Si, defect pair of a substitutional Ge impurity and a substitutional Zn impurity, charge -1, spin 1/2, about Cs symmetry, nucleus: Si with 4 Si at 2.36 Å, 3.81 Å from the atom with the most spin, mean of 2 alike by PBEsol on HSE06 geometries (remark: sensitive to the k-mesh; the isotropic part lacks core polarization) -> ²⁹Si Fermi contact term -13.7 MHz, silicon-29 dipolar hyperfine coupling constant (A∥ − A<sub>iso</sub>)/2 -4.14 MHz